Simulation summary

Crystal & Symmetry & System & Functional & Remark & Result \\
\hline
ordered Pd$_{4}$Te$_{0.5}$S$_{0.5}$ & P$\bar{4}$ & +3% [110]/[001] shear strain & PET-OMAD-S (machine-learned potential) & - & energy relative to the unstrained cell 1.553 meV/atom; shear stress 1.025 GPa \\
Rb3TcO4 & I-42m & -1% uniaxial strain along [100] & MACE-MPA-0 (machine-learned potential) & - & energy relative to the unstrained cell 0.306 meV/atom; uniaxial stress, positive in tension -0.435 GPa \\
Y2OsPt3Si4 & P-4m2 & -1.2% biaxial strain in the (001) plane & PET-OMat-S (machine-learned potential) & - & energy relative to the unstrained cell 3.043 meV/atom; mean in-plane stress, positive in tension -2.469 GPa \\
In4Al3Sb7 & R3m & R3m order with 14% unlike pairs & hybrid DFT (HSE06) & - & calculated band gap 0.88 eV \\
KLiMg3O4 & Cm & - & G0W0+BSE & - & binding energy of the lowest direct exciton 0.770 eV; energy of the lowest bright exciton 5.215 eV; refractive index at 589 nm with excitons 1.693 \\
CoFeIP & Pmm2 & - & rev-vdW-DF2 & - & calculated band gap 0.00 eV \\
Ba$_{2}$CuGa$_{4}$Ir & Amm2 & - & DFT (r2SCAN) & - & density 7.283 g/cm³; mean distance to the nearest neighbour 2.702 Å; lattice constant a 7.298 Å; lattice constant b 4.174 Å; lattice constant c 12.11 Å; mean distance from the Ga site to its 6 nearest neighbours 2.664 Å \\
Cl$_{8}$Cs$_{2}$Hg$_{2}$Pd & C2/m & keeping the Tl$_{2}$PdHg$_{2}$Cl$_{8}$ lattice & hybrid DFT (HSE06) & - & calculated band gap 3.27 eV \\
Cu$_{3}$Pd$_{4}$Sn$_{2}$ & C2/m & +2% isotropic strain within the (100) plane & DFT (r2SCAN) & - & volume 15.3 Å³ per atom \\
ZrCoGe & Pnma & -1% uniaxial strain along [010] & DFT (r2SCAN) & - & lattice constant a 6.556 Å; lattice constant b 3.885 Å; lattice constant c 7.204 Å; density 8.066 g/cm³; mean distance to the nearest neighbour 2.494 Å; shortest distance from Zr to its first shell of neighbours 2.725 Å \\
CrO$_{6}$RbTe & P312 & under 5 GPa pressure & DFT (LDA) & - & net moment 0.11 μB per atom \\
PbFCl-type ClGdO & - & +3% [001] uniaxial strain & DFT-PBEsol & - & volume 17.1 Å³ per atom \\
Ge$_{2}$NZr$_{6}$ & P$\bar{3}$1m & - & DFT (r2SCAN) & - & bulk modulus 104 GPa \\
FeRh$_{2}$Sr$_{2}$ & Immm & - & PET-OMat-S (machine-learned potential) & not the ground state & bulk modulus 61 GPa \\
Cs$_{2}$GeS$_{4}$SnSr & Cm & - & hybrid DFT (HSE06) & - & calculated smallest direct gap 1.795 eV \\
HfTe & P$\bar{6}$m2 & - & hybrid DFT (HSE06) & - & density of states within about 0.2 eV of the Fermi level 0.081 states/eV per atom \\